Simulation summary

SiH3SiH adsorbed on Si-terminated hexagonal MoSi2(10-11) | RPBE//rev-vdW-DF2 (remark: the same calculation in rev-vdW-DF2 missed its lab check; the surface itself rearranges; some starts fell apart, so it may be short-lived) | formation energy (against SiH4(g) and H2(g)) -0.31 eV
gaseous Nb2Cl10 in the saturated vapor over solid Nb2Cl10, molecular crystal, space group C2/m, 3 formula units per primitive cell | r2SCAN-D4//rev-vdW-DF2 (remark: the same calculation in rev-vdW-DF2 missed its lab check on differences between like compounds; melting and decomposition are ignored) | mole fraction (at the temperature where the vapor pressure is 1 Torr) 0.00016
clean anatase TiO2(101) surface, ordered monolayer of the thiol C2H6S (R-SH → RS* + H*, R = ethyl, H* on a surface anion), 2.58 molecules per nm², 1 per cell | optB88-vdW on rev-vdW-DF2 geometries (remark: this kind of calculation missed its lab check; such changes were mostly too negative; protons moved, so the layer isn't quite the equation's product) | change in work function on coating (the step in the vacuum level, with no band bending) -1.33 eV
N dopant at the O site of amorphous Ga-Zn-O with cation ratio Ga:Zn = 1:5, at an O site originally bonded to Ga at 1.81 Å, Zn at 1.86 Å, Zn at 1.92 Å | HISS (remark: a learned potential made the glass; not checked against measurements, and a related check on crystals missed; a single hole may be bound too weakly; one site in one model) | transition level below conduction band (0/-1) 0.68 eV | transition level above valence band (0/-1) 2.73 eV
H-covered Si(001)-2×1, strained by −1.5% in its plane, reaction SiH4(g) + H* → SiH3* + H2(g) (exchange with a surface group; the molecule's Si atom gives one of its own H atoms to the leaving group, and takes the surface's) at a surface Si atom, 2.29 nm² cell | RPBE//r2SCAN+rVV10 (remark: not checked against measurements) | adsorption energy before reaction (negative if bound) 0.18 eV | reaction energy (from the separated reactants to the separated products) 0.02 eV | reaction energy (from the separated reactants to the adsorbed products, before desorption) 0.09 eV | desorption energy of the gaseous product -0.06 eV
Cu_5/RuO2(110) (clean surface), lowest flat-lying form | DFT-PBEsol (remark: the slab's magnetism may be an artefact; the flat form may be barely stable, or a saddle) | shortest Cu-Cu distance within the cluster 2.35 Å | shortest distance to a surface O atom 1.91 Å | net Bader charge on the cluster 1.71 e | net Hirshfeld spin moment on the cluster 0.0 μB | adhesion energy against the free cluster frozen in this shape (positive if bound) 8.03 eV
In-Ga-Zn oxide (amorphous, 4:2:3 metal atomic ratio), O atom (bonded to 1 In, 1 Ga and 1 Zn; 3.31 Å from the defect) at an O vacancy holding one H (charge +1; as H on metal; the missing O was bonded to 2 In and 1 Ga; nearest metals Ga at 1.7 Å, In at 2.2 Å, In at 2.3 Å, Zn at 2.7 Å and Zn at 3.5 Å) | HSE06 on r2SCAN geometries (remark: such values missed their lab check; a learned potential made the glass) | quadrupole coupling C_Q of ¹⁷O 6.40 MHz
PdCl2 (bulk) (Pnnm), etch reaction PdCl2(s) + PMe3(g) → PdCl2(PMe3)(g) | RPBE//r2SCAN+rVV10 (remark: only r2SCAN+rVV10 has a lab check's verdict) | overall reaction energy per atom removed -1.12 eV
SiH2(NiPr2)⁺ + SiH3 + 2e⁻ channel in electron ionization of gas-phase Si2H5(NiPr2), parent molecule: (diisopropylamino)disilane | CCSD(T)//ωB97X-D3(BJ) (remark: not checked against measurements) | thermochemical threshold energy at 0 K 9.09 eV
antiparallel bilayer of SnS2 on GaSe midway between AbbA BaC and AbbA CbA stacking, sites lettered from the bottom, anions in capitals, strained to a common lattice | r2SCAN+rVV10 (remark: not checked against measurements) | energy relative to AbbA BaC stacking 15.74 meV per unit cell | interlayer spacing between the facing atomic planes 3.300 Å | electrostatic potential step (vacuum above minus below) -54.9 mV
polar orthorhombic (Pca21) ZrO2 with Sc on 6.25% of the cation sites and Nb on 6.25% of the cation sites, stress-free, one quasi-random Zr28Sc2Nb2O64 cell, uniform polarization reversal with oxygen crossing the cation planes, through Pbcm | DFT (LDA) (remark: not checked against measurements) | switching barrier 124.1 meV per formula unit | energy of the reversed state relative to the start, with the dopants left in place 0.6 meV per formula unit | spontaneous polarization (half the charge switched along c) 66.2 μC/cm²
OH/NH-covered β-Si3N4(0001), with 6.0 OH nm⁻² and 6.0 NH nm⁻², reaction O-H* + Hf(NMe2)4 → O-Hf(NMe2)3* + HNMe2 (Hf(NMe2)4 = tetrakis(dimethylamido)hafnium) at a full inhibitor layer of (dimethylamino)trimethylsilane (bound by SiMe3(NMe2) + H* → SiC3H9* + C2H7N; 2.0 per nm²), less one molecule per cell,, 1.50 nm² cell, gas at 10 Pa | transition-state theory on optB88-vdW//r2SCAN+rVV10 (remark: not checked against measurements; from a constrained structure, not a true saddle; the slab has a lower form; with estimated vibrations) | Arrhenius activation energy of the reaction from the adsorbed state (250 °C) 0.09 eV | log10 of the rate constant of the reaction from the adsorbed state in s⁻¹ (250 °C) 12.2 | log10 of the reverse rate constant in s⁻¹ (250 °C) 5.1 | log10 of the reaction probability per collision (250 °C) 0.0